DFT results

We ran r2SCAN on an In atom (bonded to 5 O; 2.33 Å from the defect) at an O vacancy holding two H (charge +2; as one H on metal and a hydroxyl; the missing O was bonded to 3 Ga; nearest metals Ga at 1.6 Å, Ga at 2.1 Å, Ga at 2.7 Å, Ga at 2.9 Å and In at 3.4 Å) in a-InGaZnO4 (cooling rate 3 K/ps) (remark: such values missed their lab check, which had only other elements; a learned potential made the glass; includes a lasting rearrangement of the glass) and found that its ¹¹⁵In NMR quadrupolar coupling parameter C_Q is 259 MHz and its quadrupolar asymmetry parameter ηQ is 0.85.